Crystal; System; Functional; Remark; Result
CH3* → CH2* + H* on CH3-precovered Ru(0001) (6.9 CH3/nm²); 1.02 nm² cell; rev-vdW-DF2; not checked against measurements; ΔE_rxn (species adsorbed separately) 0.26 eV
α-cristobalite SiO2(101) with 4.9 single silanols per nm²; "reaction O-SiH(NMe2)2* → O-SiH2(NMe2)* + MeN=CH2 (β-hydride elimination; following O-H* + SiH(NMe2)3 → O-SiH(NMe2)2* + HNMe2; the grafted Si is bonded to one O of the surface), 1.63 nm² cell"; ωB97M-V//r2SCAN+rVV10 with a CCSD(T) cluster correction; not checked against measurements; "ΔE to the non-interacting products (reaction energy) 2.18 eV; reaction energy with products still adsorbed 1.57 eV; desorption energy of the gaseous product 0.61 eV"
elementary step cyclo[CH(CH2CH3)CH2CH2CH2CH2]* → cyclo[C(CH2CH3)CH2CH2CH2CH2]* + H* on the Mo(110) surface; -; rev-vdW-DF2; not checked against measurements; ΔE_rxn (species adsorbed separately) -0.27 eV
clean Pt(111); "reaction MoCl5 → MoCl4* + Cl* at a full inhibitor layer of acetylacetone (enol) (bound by Hacac → C5H7O2* + ½ H2; 2.4 per nm²), 1.67 nm² cell"; rev-vdW-DF2//r2SCAN+rVV10; "not checked against measurements; a surface atom is drawn up, over an unknown barrier; the inhibitors move aside, over an unknown barrier"; final-state energy with products adsorbed, relative to reactants at infinite separation 0.73 eV
TaF5* + Si* → TaF4* + SiF* on Si-terminated TaSi2(10-12); -; RPBE//rev-vdW-DF2; this method puts whole depositions too far uphill; ΔE_rxn (species adsorbed separately) -0.48 eV
surface reaction Si3H8_ads → SiH3SiH2_ads + SiH3_ads on tetragonal WSi2(112), Si termination; -; optB88-vdW//rev-vdW-DF2; not checked against measurements; ΔE_rxn (species adsorbed separately) -1.38 eV
CCHCHCCHCHCHCO(ads) → CHCHCHCCHCHC(ads) + CO(ads) on Rh(211); -; r2SCAN+rVV10//rev-vdW-DF2; "not checked against measurements; the slab's lower magnetic state isn't used"; ΔE_rxn (species adsorbed separately) -1.18 eV
a-MoO3 with 4.1 OH/nm² (Mo native oxide model); reaction MoOF4 → MoOF3* + F*, 1.46 nm² cell; ωB97M-V//r2SCAN+rVV10; "not checked against measurements; one patch of a glass that a learned potential made"; final-state energy with products adsorbed, relative to reactants at infinite separation -0.87 eV
amorphous Si3N4 with 4.3 NH2 and 4.3 NH per nm²; reaction RuCpEt(CO)2 → Ru(C5H5)Et(CO)* + CO (RuCpEt(CO)2 = dicarbonyl(cyclopentadienyl)(ethyl)ruthenium), 1.16 nm² cell; ωB97M-V//r2SCAN+rVV10; "not checked against measurements; its edge-sharing tetrahedra may be unusually reactive; one patch of a glass that a learned potential made; the slab has a lower form"; "final-state energy with products adsorbed, relative to reactants at infinite separation 0.01 eV; overall energy change of reaction from isolated reactants to isolated products 0.30 eV; desorption energy of the gaseous by-product 0.29 eV"
the reaction iPr-amd* → CH3CH(CH3)NCCH3* + CH3CH(CH3)N* on Ni/Si-terminated NiSi(111); iPr-amd: N,N'-diisopropylacetamidinate; r2SCAN+rVV10//rev-vdW-DF2; not checked against measurements; ΔE_rxn (species adsorbed separately) -0.75 eV
Si(100)-(2×1), with one H on each dimer atom; "reaction [C4H9O3P]H* + MoCl5 → [C4H9O3P]MoCl4* + HCl at a full inhibitor layer of butylphosphonic acid (bound by BuPO3H2 + H* → PC4H10O3* + H2; 5.1 per nm²), 1.18 nm² cell"; optB88-vdW//r2SCAN+rVV10; "not checked against measurements; a chelated product may be lower; the separated products may be too high"; overall energy change of reaction from isolated reactants to isolated products 1.59 eV
a-HfO2 (6.7 OH/nm²); reaction O-H* + BuCHCH2 → O-(BuCHCH2·H)* (BuCHCH2 = 1-hexene), 1.19 nm² cell; ωB97M-V//r2SCAN+rVV10; "not checked against measurements; includes a surface proton's move; one patch of a glass that a learned potential made"; reaction energy from the separated reactants to the adsorbed products, with the surface annealed -0.61 eV